Simulation summary

Crystal; Case; Functional; Remark; Result
Cp adlayer on silicon-terminated Mo₅Si₃(110); 1.68 nm² surface supercell; rev-vdW-DF2; not checked against measurements; "average formation energy per adsorbate with respect to CH₄ and H₂ gases, 0.6 adsorbates/nm² 5.18 eV; average formation energy per adsorbate with respect to CH₄ and H₂ gases, 1.2 adsorbates/nm² 5.17 eV; average formation energy per adsorbate with respect to CH₄ and H₂ gases, 1.8 adsorbates/nm² 5.18 eV; average formation energy per adsorbate with respect to CH₄ and H₂ gases, 2.4 adsorbates/nm² 5.22 eV; average formation energy per adsorbate with respect to CH₄ and H₂ gases, 3.0 adsorbates/nm² 5.33 eV; average formation energy per adsorbate with respect to CH₄ and H₂ gases, 3.6 adsorbates/nm² 5.39 eV"
rhodium (100) surface with adsorbed CH₃C; 1.16 nm² surface supercell; rev-vdW-DF2; "the surface itself rearranges; a forced packing, past saturation"; average formation energy per adsorbate with respect to CH₄ and H₂ gases, 13.8 adsorbates/nm² 2.86 eV
an adlayer of CH on Al/Cu-terminated η2-CuAl(001) (axes b < c < a); 1.23 nm² cell; RPBE//rev-vdW-DF2; "not checked against measurements; the surface itself rearranges; at best metastable in rev-vdW-DF2; lies above a mixture of thinner and denser layers in rev-vdW-DF2"; average formation energy per adsorbate with respect to CH₄ and H₂ gases, 10.6 adsorbates/nm² 2.36 eV
adlayer of dmap on Al/Cu-terminated θ-CuAl2(101); 1.41 nm² cell, dmap: 1-dimethylamino-2-propoxide; r2SCAN+rVV10//rev-vdW-DF2; not checked against measurements; "E_form per adsorbate (average), coverage 0.7 nm⁻², gas-phase references CH₄, H₂O, NH₃ and H₂ 2.88 eV; E_form per adsorbate (average), coverage 1.4 nm⁻², gas-phase references CH₄, H₂O, NH₃ and H₂ 3.09 eV; E_form per adsorbate (average), coverage 2.1 nm⁻², gas-phase references CH₄, H₂O, NH₃ and H₂ 3.25 eV; E_form per adsorbate (average), coverage 4.3 nm⁻², gas-phase references CH₄, H₂O, NH₃ and H₂ 3.68 eV"